First-principles data

* orthorhombic TaGa₂Co in F222, orthorhombic: r2SCAN (remark: doubtful: the cell and its end members may not have kept one structure) formation energy referenced to the I4/mmm phases of TaCo₃ and TaGa₃ 127.0 meV atom⁻¹